[DD-PBE0 on HSE06 geometries] h-BN (P63/mmc), Be on B's site next to C on N's site, at the measured lattice, charge 0, spin 1, about C2v symmetry, nucleus: B with 2 N at 1.42 to 1.44 Å and 1 C at 1.50 Å, 1.5 Å from the atom with the most spin, mean of 2 alike (remark: the ground state is unsure): isotropic hyperfine parameter a for ¹¹B = -9.70 MHz, b(¹¹B) (A∥ = a + 2b) = 3.51 MHz, ¹¹B nuclear quadrupole coupling eQV_zz/h = 3.86 MHz, atomic spin population (Voronoi partitioning) = 0.050 electrons